Calculated properties

formula & case & theory & remark & result \\
\hline
non-crystalline In–Ga–Zn oxide with [In]:[Ga]:[Zn] = 1:3:6 & O atom (bonded to 1 In, 1 Ga and 2 Zn; 3.22 Å from the defect) at an O vacancy holding two H (charge +2; as one H on metal and a hydroxyl; the missing O was bonded to 1 Ga and 3 Zn; nearest metals Ga at 1.8 Å, Zn at 2.1 Å, Zn at 2.3 Å, Zn at 2.8 Å and Zn at 3.3 Å) & HSE06 on r²SCAN geometries & such values missed their lab check; a learned potential made the glass; the structure isn't a minimum in HSE06 & quadrupole coupling C_Q of ¹⁷O -3.19 MHz \\
clean Rh(111) & surface Rh atom (bonded to H and 9 Rh; level with the adsorbate-free surface's top heavy atom; one of 3 alike) beside adsorbed atomic H, surface coverage 1.01 nm⁻² & r²SCAN on r²SCAN+rVV10 geometries & - & Bader charge of Rh (ground state) 0.00 e; Bader charge of Rh (with the core hole, counting its charge) -0.12 e \\
gas-phase reaction MoOF4 → MoF4 + O & - & ωB97M-V//PBE0-D3(BJ) & not checked against measurements; unsure, as CCSD(T) disagrees & bond dissociation enthalpy at 298 K 547.1 kJ/mol; Gibbs energy of reaction at 298 K and 1 bar 497 kJ/mol; Gibbs energy of reaction at 500 K and 1 bar 463 kJ/mol; Gibbs energy of reaction at 700 K and 1 bar 431 kJ/mol \\
Be/Si co-substituted wurtzite GaN with cation-site fractions of 25% Be and 25% Si & cell and ions relaxed to zero stress, single Ga$_{24}$Be$_{12}$Si$_{12}$N$_{48}$ SQS cell & DFT (PBEsol) & the same calculation in r2SCAN+rVV10 missed its lab check & optical permittivity perpendicular to c 5.29; optical permittivity along c 5.47 \\
reaction dmap* → CH3N(CH3)CH2C(CH3)O* + H* on Ni(111) & dmap: 1-dimethylamino-2-propoxide & rev-vdW-DF2 & - & C-H distance in the transition state (breaking bond) 1.50 Å; magnitude of the transition state's imaginary frequency (rigid slab) 859 cm-1; net Bader charge on the adsorbate in the transition state -0.49 e; zero-point correction to the forward barrier -0.19 eV \\
the gas-phase dissociative electron attachment e⁻ + GeMe3Br → GeMe2Br⁻ + CH3 & - & B2GP-PLYP-D3(BJ)//ωB97X-D3(BJ) & not checked against measurements & thermochemical threshold energy at 0 K 1.27 eV \\
the aqueous cleavage of the Si-N bond of SiF3-NHSiH3 (a cluster model of silicon nitride) by HF & 3 further explicit waters, etchant at 1 mol/L, associative path & ωB97M-V/SMD//B3LYP-D4 & this method missed its lab check; ωB97M-V's Si-N barriers are far below those from measured etch rates & gas-phase electronic part of the Gibbs energy barrier at 25 °C 93.5 kJ/mol; continuum solvation part of the Gibbs energy barrier at 25 °C -31.9 kJ/mol; zero-point part of the Gibbs energy barrier at 25 °C -11.3 kJ/mol; thermal enthalpy part of the Gibbs energy barrier at 25 °C 1.6 kJ/mol; entropic (-TΔS) part of the Gibbs energy barrier at 25 °C -6.2 kJ/mol \\
zinc-blende boron arsenide & vacancy-H pair (V$_\text{B}$–H$_\text{i}$), most stable configuration of each charge state & DFT (r2SCAN) & not checked against measurements & lowest principal value of the elastic dipole (positive if it expands the crystal) (charge -1, Fermi level at the valence band top) -3.4 eV; middle principal value of the elastic dipole (positive if it expands the crystal) (charge -1, Fermi level at the valence band top) 1.2 eV; highest principal value of the elastic dipole (positive if it expands the crystal) (charge -1, Fermi level at the valence band top) 5.2 eV \\